Calculated properties

Cu2SnS2Se (1 1 0) in No. 36, 11.6-Å-thick slab; hybrid DFT (HSE06); VBM depth below vacuum 5.41 eV